formula  system  theory  remark  core-level Zr 3d5/2 binding-energy shift (relative to the substrate's own line) [eV]
hydroxylated (001) face of monoclinic-phase ZrO<sub>2</sub> bearing 7.5 bridging OH groups per square nanometer  surface Zr atom (bonded to 6 O, and to O of the adsorbate; 1.1 Å below the adsorbate-free surface's top heavy atom) beside the adsorbed product of the step O-Hf(NMe2)3* + H2O → O-Hf(NMe2)2(OH)* + HNMe2 (earlier: Hf(NMe2)4 binds at O-H and loses NMe2 as HNMe2), at a coverage of 0.93/nm²  HSE06 ΔSCF on r2SCAN+rVV10 geometries  its lab check passed, but had no case like this; the product may have lower forms; less sure for a transition metal in a compound  -0.05